Computed values

Formula & Space group & Method & Position of the reflectivity dip [nm] & Reflectivity at the dip wavelength [%] \\
\hline
ZrIr4Sn6 & I-42m, no. 121 & DFT-r2SCAN & 600 & 38 \\
Fe3Co & Cmmm, no. 65 & DFT-r2SCAN & 410 & 50 \\
TaRu2 & Cmmm & DFT-r2SCAN & 610 & 56 \\
Y4Se7 & P-42m, no. 111 & DFT-r2SCAN & 660 & 13 \\